With PBEsol, we obtain for tetragonal CrVMoTaC₂ [No. 99] (uniaxially strained by +1% along [110]) a density of states within about 0.2 eV of the Fermi level of 0.521 states/eV per atom, an energy relative to the unstrained cell of 1.978 meV/atom and a uniaxial stress, positive in tension of 5.740 GPa.